Computed values

According to MACE-MPA-0 (machine-learned potential), Te(Se) in Se4 Ti5 (space group #87) (1 in 12) has a substitutional energy of 1.0 eV.